Simulation summary

| compound | case | method | remark | shortest phosphorus–chlorine distance, from the molecule to the surface [Å] |
|---|---|---|---|---|
| Si0.5Ge0.5(100)-(2×1) slab with one Cl adsorbed on each atom of the surface dimers | PCl3 adsorbed, surface cell area 1.22 nm² | r²SCAN+rVV10 | one random arrangement of the alloy | 3.46 |